- SnSbTe (P-3m1): r²SCAN quasi-static Q_LSPR (−ε1/ε2) at 300 nm 0.61, 300 nm reflectivity 61 %, luminous transmittance in daylight (10 nm film) 22 %, ΔR between polarizations at 300 nm 1 points
- Sr2Pb (P63/mmc): r²SCAN quasi-static Q_LSPR (−ε1/ε2) at 300 nm 0.59, 300 nm reflectivity 50 %, luminous transmittance in daylight (10 nm film) 20 %, ΔR between polarizations at 300 nm 9 points